BaPt₂Cu (R-3m, #166); r2SCAN meta-GGA; volume 23.6 Å³ per atom
CaMo3O(PO4)3 (P21/m); r²SCAN+U shifted to the HSE06 gap; refractive index at long wavelengths 1.82; electronic permittivity 3.32; refractive index at 589 nm 1.86; birefringence at long wavelengths 0.050; birefringence at 589 nm 0.059; onset of direct absorption at 1 per μm 3.78 eV
BaTeO₄ (P2₁/c, #14); GW (G0W0@r²SCAN); theoretical least direct gap 5.15 eV; quasiparticle weight at valence top 0.77; quasiparticle weight at conduction bottom 0.83; theoretical band gap with spin-orbit coupling 5.15 eV; theoretical least direct gap with spin-orbit coupling 5.15 eV
TaTcSi (P-62m, #189); r2SCAN meta-GGA; energy of formation -0.66 eV per atom
ZrTa₂ (P6₃/mmc, #194); r2SCAN meta-GGA; wavelength (dip in reflectance) 700 nm; reflectance (dip in reflectance) 57 %
KICl₂ (P2₁/c, #14); r²SCAN+rVV10 shifted to the HSE06 gap; onset of direct absorption at 1 per μm 3.53 eV; theoretical onset above band gap 0.07 eV; onset of direct absorption at 10 per μm 3.83 eV; direct absorption at 589 nm 0.00 per μm; efficiency of an ideal solar cell 0.5 μm thick by direct absorption 1.1 %
Ni₃Ir (Pmm2, #25); r2SCAN meta-GGA; states at Fermi level with spin-orbit coupling 1.44 per eV per atom; cohesive energy with spin-orbit coupling 4.98 eV/atom
CdSiAsP (Cc, #9); r2SCAN meta-GGA; field gradient Vzz (Cd) 6.78 ×10²¹ V/m²; field gradient's asymmetry (Cd) 0.10; field gradient Vzz (Si) 0.31 ×10²¹ V/m²; field gradient's asymmetry (Si) 0.93; field gradient Vzz (As) -13.6 ×10²¹ V/m²; field gradient's asymmetry (As) 0.77
Cs₂HoNp₃O₁₂ (R-3m, #166); r2SCAN meta-GGA; volume 18.8 Å³ per atom
Sr₂SnO₂Se₂ (C2/m, #12); r2SCAN meta-GGA; elastic constant (C11) 117 GPa; elastic constant (C12) 32.5 GPa; elastic constant (C13) 38.1 GPa; elastic constant (C22) 115 GPa; elastic constant (C23) 30.1 GPa; elastic constant (C33) 84.6 GPa
La₆Pd₅Ag (Immm, #71); r2SCAN meta-GGA; field gradient Vzz (Ag) -2.60 ×10²¹ V/m²; field gradient's asymmetry (Ag) 0.19
Li3ScRh2O6 (C2/m); r2SCAN meta-GGA; distance to the next valence band 0.20 eV
CoCr(PO₄)₂ (P2₁/m, #11); r²SCAN+U; elastic constant (C11) 163 GPa; elastic constant (C12) 21.9 GPa; elastic constant (C13) 64.0 GPa; elastic constant (C22) 155 GPa; elastic constant (C23) 11.9 GPa; elastic constant (C33) 191 GPa
Ba₂HfTiO₆ (P4mm, #99); r2SCAN meta-GGA; shear modulus 101 GPa; Young's modulus 249 GPa; Poisson ratio 0.23; density 7.19 g/cm³; hydrostatic bulk modulus 152 GPa; universal anisotropy index 0.09
Ca₄Sb₆O₁₉ (I23, #197); r2SCAN meta-GGA; elastic constant (C11) 236 GPa; elastic constant (C12) 48.3 GPa; elastic constant (C44) 30.9 GPa
Co₃Ga (Pmmn, #59); r2SCAN meta-GGA; states at the Fermi level 0.69 per eV per atom